Calculated properties

When an O vacancy with added H near the interface of monoclinic HfO$_{2}$(001) on amorphous SiO$_{2}$ (at a depth of 1.5 Å in monoclinic HfO$_{2}$ from interface 1) is calculated with HSE (remark: one site in one model; a metastable level; the passivant doesn't stay bonded at the defect; the defect moves or rebonds away from this site; its depth differs with its charge; this method missed its lab check), the transition level above valence band of monoclinic HfO2 (+3/+2) is 3.92 eV and the transition level above valence band of monoclinic HfO2 (+2/+1) is 2.34 eV.